Calculations on gaseous cyclo[C(CH2CH3)(SiCl3)CHCHCHCH] with PBE0-D3(BJ) yield a maximum silicon–chlorine bond distance of 2.05 Å.